Crystal, Symmetry, Functional, Result
LiTlHPO3, C2, r2SCAN+rVV10, mean Bader basin volume (Li) 2.9 Å³; mean Bader basin volume (Tl) 28.5 Å³; mean Bader basin volume (H) 10.4 Å³; mean Bader basin volume (P) 3.7 Å³; mean Bader basin volume (O) 16.3 Å³
La2Ge5, "Cmmm, orthorhombic", r2SCAN, mean Bader basin volume (La) 22.7 Å³; mean Bader basin volume (Ge) 24.1 Å³
FrLiCdS2, "I-4m2, tetragonal", r2SCAN+rVV10, mean Bader basin volume (Fr) 39.7 Å³; mean Bader basin volume (Li) 3.6 Å³; mean Bader basin volume (Cd) 19.8 Å³; mean Bader basin volume (S) 33.2 Å³
Sc5AsTe5, "C2/m, monoclinic", r2SCAN+rVV10, mean Bader basin volume (Sc) 11.9 Å³; mean Bader basin volume (As) 32.5 Å³; mean Bader basin volume (Te) 38.9 Å³
RuZn3, "I4/mmm, tetragonal", r2SCAN, mean Bader basin volume (Ru) 17.7 Å³; mean Bader basin volume (Zn) 12.2 Å³
Mg3PtAg, "Cmcm, orthorhombic", r2SCAN, mean Bader basin volume (Mg) 6.8 Å³; mean Bader basin volume (Pt) 38.1 Å³; mean Bader basin volume (Ag) 29.4 Å³
Ni3Ti-type HfPt3, -, r2SCAN, mean Bader basin volume (Hf) 11.4 Å³; mean Bader basin volume (Pt) 17.6 Å³
Ba2Zn3GaGe4, P-4m2, r2SCAN, mean Bader basin volume (Ba) 25.6 Å³; mean Bader basin volume (Zn) 16.9 Å³; mean Bader basin volume (Ga) 18.9 Å³; mean Bader basin volume (Ge) 24.5 Å³